We ran r²SCAN on F6 Re1 Zn1 in R-3 and found that its elastic constant (C11) is 51.7 GPa, its elastic constant (C12) is -1.5 GPa, its elastic constant (C13) is 29.5 GPa, its elastic constant (C33) is 80.6 GPa, its elastic constant (C44) is 41.4 GPa and its elastic constant (C14) is -19.1 GPa. When Ge1 Nb1 Ti1 in P-62m is calculated with r²SCAN, the volume is 16.4 Å³ per atom. When Cr2 Fe1 N1 Zn1 in P4/mmm is calculated with r²SCAN, the volume is 11.8 Å³ per atom. When Bi2 Pd3 Sb2 in C2/m is calculated with r²SCAN, the interband ε2 (3 eV) is 11 and the interband ε2 (5 eV) is 6.4. We ran r²SCAN on Pd9 Ti2 Zn1 in P4/mmm and found that its mean Bader basin volume (Ti) is 9.5 Å³, its mean Bader basin volume (Pd) is 16.2 Å³ and its mean Bader basin volume (Zn) is 11.6 Å³. We ran r2SCAN+rVV10 on AlH$_{2}$P$_{3}$O$_{10}$·2H$_{2}$O in P2/c and found that its electrons per atom (filled shells, Al 3p) is 0.8, its band centre from the valence band top (filled shells, Al 3p) is -5.32 eV, its electrons per atom (filled shells, H 1s) is 0.4, its band centre from the valence band top (filled shells, H 1s) is -6.50 eV, its electrons per atom (filled shells, P 3p) is 1.1 and its band centre from the valence band top (filled shells, P 3p) is -5.58 eV. We ran r2SCAN+rVV10 on Cl6 Li1 Na1 Sb1 in P-31c and found that its sizes of spin moments (with spin-orbit coupling, Sb) is 0.19 μB and its net spin moment (with spin-orbit coupling) is 1.00 μB per formula unit. When CaCoCmO$_{4}$ in I4mm is calculated with r2SCAN+U, the formation energy is -2.66 eV per atom. We ran r²SCAN on Ga3 H2 V7 in Cmmm and found that its field gradient Vzz (H) is -0.58 ×10²¹ V/m², its field gradient's asymmetry (H) is 0.68, its quadrupole coupling size (H) is 0.040 MHz and its highest NQR line (H) is 0.037 MHz. We ran r2SCAN+rVV10 on C4H9CdCl3N2O in P21/c and found that its mean Bader basin volume (N) is 13.8 Å³, its mean Bader basin volume (H) is 4.6 Å³, its mean Bader basin volume (Cd) is 15.5 Å³, its mean Bader basin volume (C) is 9.8 Å³, its mean Bader basin volume (O) is 17.7 Å³ and its mean Bader basin volume (Cl) is 32.2 Å³. We ran r²SCAN on HfVAl in Imma and found that its states at Fermi level with spin-orbit coupling is 0.76 per eV per atom and its cohesive energy with spin-orbit coupling is 5.09 eV/atom. When La4AsP3 in Cmmm is calculated with r2SCAN+rVV10, the volume is 28.1 Å³ per atom. When Pt2 Sn3 Y3 in Cmcm is calculated with r²SCAN, the states at the Fermi level is 0.29 per eV per atom. When Ag5 Bi1 S6 in C2/m is calculated with r²SCAN, the interband ε2 (3 eV) is 5.6 and the interband ε2 (5 eV) is 5.9. We ran r2SCAN+U on Ba1 Co1 La1 O4 in Cm and found that its bulk modulus is 130 GPa. We ran r²SCAN on Ca2Ir2ZnIn3 in Cm and found that its absorption of a small sphere in water (400 to 700 nm) is 19 μm²/μm³ and its absorption of a small sphere in water (700 to 1350 nm) is 6.3 μm²/μm³. When Gd3 O1 Zr1 in Pm-3m is calculated with r²SCAN, the largest spin moment within a sphere is 7.06 μB. We ran r²SCAN on B1 Ni2 Y1 in P6$_{2}$22 and found that its mean Bader charge (Y) is 1.69 e, its mean Bader charge (Ni) is -0.54 e and its mean Bader charge (B) is -0.60 e. When C8H16Mn3N6O16 in P-1 is calculated with r2SCAN+U+rVV10, the electrons per atom (filled shells, Mn 3d) is 5.2, the band centre from the valence band top (filled shells, Mn 3d) is -2.47 eV, the electrons per atom (filled shells, C 2p) is 1.8, the band centre from the valence band top (filled shells, C 2p) is -6.38 eV, the electrons per atom (filled shells, O 2p) is 4.9 and the band centre from the valence band top (filled shells, O 2p) is -5.05 eV. We ran r²SCAN on Rh4 Sc1 Zn8 in I4/mmm and found that its colour CIELAB (L*) is 73, its colour CIELAB (a*) is 2, its colour CIELAB (b*) is -2 and its colour CIELAB (C*) is 3. When C$_{15}$H$_{10}$Cl$_{3}$HgN$_{3}$O in P-1 is calculated with r2SCAN+rVV10, the nearest neighbours (Hg–Cl) is 2.33 Å. When F1 O4 P1 Ti1 in C2/c is calculated with r²SCAN, the bulk over shear modulus is 1.32, the longitudinal sound speed is 6.77 km/s, the transverse sound speed is 4.16 km/s, the mean sound speed is 4.59 km/s, the Debye temperature is 597 K and the minimum lattice thermal conductivity is 1.6 W/(m K). We ran r2SCAN shifted to the HSE06 gap on sodium trisilicate in P2$_{1}$/c and found that its refractive index at long wavelengths is 1.50, its electronic permittivity is 2.25, its refractive index at 589 nm is 1.51, its birefringence at long wavelengths is 0.012, its birefringence at 589 nm is 0.013 and its Abbe number is 73. When Gd2BiAuO6 in P-1 is calculated with r²SCAN, the electrons per atom (filled shells, Bi 6p) is 1.2, the band centre from the valence band top (filled shells, Bi 6p) is -4.25 eV, the electrons per atom (filled shells, Au 5d) is 8.8, the band centre from the valence band top (filled shells, Au 5d) is -4.79 eV, the electrons per atom (filled shells, O 2p) is 4.9 and the band centre from the valence band top (filled shells, O 2p) is -3.13 eV.